compound, symmetry, system, functional, a [Å], lattice parameter b [Å], lattice parameter c [Å], "doped-site bond distance d_avg, averaged over the 4 nearest neighbours [Å]", volume change per atom [%]
CaScAsO, "Pmma, #51", "substitutional phosphorus on the oxygen site (P(O)), on 1 of 8 sublattice sites", r²SCAN, 6.143, 4.086, 6.764, 2.543, 2.904